Calculations on AsGaO6Sr2 in Fm-3m with HSE06 yield a theoretical band gap of 2.0 eV.
With r2SCAN, we obtain for Ir4Ni in I4/m a net magnetic moment μ of 0.2 μ_B/atom.
Calculations on Lu2RuTe2 in I-42d with r2SCAN yield a theoretical density of 9.40 g/cc, a formation energy ΔEcp relative to the most competing phases of 197 meV per atom, an energy of cohesion of 4.88 eV atom⁻¹ and a DOS at the Fermi level of 0.07 per eV per atom.
With HSE06, we obtain for CsMnTe2 in I-4m2 a maximum on-site magnetic moment of 4.45 Bohr magnetons, a magnetic polarization J of 0.30 T and an energy by which FM order is favored over the best competing order of 9 meV per magnetic atom.
Calculations on ClFeI in I212121 with r²SCAN+U yield a net magnetic moment μ of 0.0 μ_B/atom.
Calculations on Co3CuO12Os4 in Im-3 with r2SCAN yield an E_form of -0.9 eV atom⁻¹.
Calculations on F7GeLiMn in P2 with a learned potential, harmonic, on a structure that the potential relaxed and DFT didn't yield a minimum optical mode frequency at Γ from a machine-learning force field (MLFF, imaginary modes negative) of 32 cm⁻¹, an ω_max(Γ) (MLIP, no LO-TO splitting) of 698 cm⁻¹, a lowest vibrational wavenumber among modes that double the unit cell (machine-learned force field, negative when imaginary) of 15 cm⁻¹, a frequency of the most unstable phonon mode with a machine-learned interatomic potential (negative, or 0 if all modes are stable) of 0 cm⁻¹, a highest phonon frequency from a machine-learned interatomic potential of 705 cm⁻¹ and a ⟨ωph⟩ (ML potential) of 317 cm⁻¹.
With PBE, we obtain for SiTiV in Pnma a theoretical band gap of 0.0 eV.
With r²SCAN+rVV10, we obtain for In3S2Ta in P-6m2 a cell volume per atom of 22 Å³/atom.
Calculations on Cs2GeSe3 in C2/m with PBE yield a cell volume per atom of 41 Å³/atom.
With r²SCAN+rVV10, we obtain for inverse trirutile Cr2O6W a modulus of elasticity in shear of 112 GPa and a Young's modulus E of 292 GPa.
With r2SCAN, we obtain for NdScO3 in Cmcm an E_form of -3.7 eV atom⁻¹.